* SnGeSSe in P21/m, sheet, 2 layers: DFT (LDA) ionization potential 4.96 eV
* BaGa3 in P63/mmc, (10-11) facet, 3.6 Å film: HISS+SOC (remark: doubtful: this k-mesh is coarse for a metal) ionization potential 4.15 eV
* ordered W0.75Mo0.25S2 in P-6m2, neutral antisite sulfur on the molybdenum sublattice (S_Mo), 48-atom cell: CAM-B3LYP theoretical occupied-unoccupied gap 3.188 eV
* InAl2P3 in R3, Pb substituting for Al (site 1 of 2), 1 in 16: Hartree-Fock (remark: doubtful) theoretical widest band gap in the vicinity of the Fermi level 5.548 eV